- SrMg2GeSi (I4mm): r2SCAN principal component of the electric field gradient at the strontium site 2.21 ×10²¹ V/m², strontium electric field gradient (EFG) asymmetry parameter 0.00, absolute value of the nuclear quadrupole coupling constant of strontium 16.3 MHz, highest-frequency Sr NQR line 2.71 MHz, principal component of the electric field gradient at the magnesium site 0.32 ×10²¹ V/m², magnesium electric field gradient (EFG) asymmetry parameter 0.88
- Ga2ZrCl6 (P2_1/c): r2SCAN+rVV10 principal component of the electric field gradient at the gallium site 0.83 ×10²¹ V/m², gallium electric field gradient (EFG) asymmetry parameter 0.89, absolute value of the nuclear quadrupole coupling constant of gallium 3.43 MHz, highest-frequency Ga NQR line 1.93 MHz, principal component of the electric field gradient at the zirconium site -1.51 ×10²¹ V/m², zirconium electric field gradient (EFG) asymmetry parameter 0.97
- Sc6Ni7Al16 (Fm-3m): r2SCAN principal component of the electric field gradient at the scandium site 3.80 ×10²¹ V/m², scandium electric field gradient (EFG) asymmetry parameter 0.00, absolute value of the nuclear quadrupole coupling constant of scandium 20.2 MHz, highest-frequency Sc NQR line 4.34 MHz
- CsTlPbBi2 (I-4m2): r2SCAN+rVV10 principal component of the electric field gradient at the cesium site 3.88 ×10²¹ V/m², cesium electric field gradient (EFG) asymmetry parameter 0.00, absolute value of the nuclear quadrupole coupling constant of cesium 0.322 MHz, highest-frequency Cs NQR line 0.069 MHz, principal component of the electric field gradient at the thallium site -1.96 ×10²¹ V/m², thallium electric field gradient (EFG) asymmetry parameter 0.00